Computed values

VMnCo3Al (No. 156), transition: Curie | PBE linear response | θ_CW (linear response) 823 K | width of the magnon spectrum calculated by linear response 713 meV | spin-wave stiffness D from linear response 491 meV Å²
antiperovskite Co3PdN, transition: Curie | PBE linear response | θ_CW (linear response) 1103 K
NiAs-type MnSe (P63/mmc), transition: Néel | r²SCAN linear response | θ_CW (linear response) -766 K | width of the magnon spectrum calculated by linear response 71 meV | linear-response magnon speed 32.6 km/s; vs experiment: MnSe (α, Fm-3m): Curie-Weiss temperature -361 K (magnetic susceptibility)
L21 Ru2MnSi, transition: Néel | PBE linear response | θ_CW (linear response) 93 K | width of the magnon spectrum calculated by linear response 81 meV | linear-response magnon speed 27.9 km/s; vs experiment: Curie-Weiss temperature 21 K